First-principles data

compound; symmetry; case; method; computed band gap [eV]
Hf3S4Se2; -; sheet; HSE06; 1.6
TaMoSe2Te2; P3m1; (0001) biaxial strain, ε = +1.2%; r²SCAN; 0.0
sodium orthoplumbate (Na4PbO4); P-1; with the lattice vectors of Na4SnO4; GGA-PBEsol; 1.4
Ba2SnTiO6; P4mm; started as Pm; r²SCAN; 3.0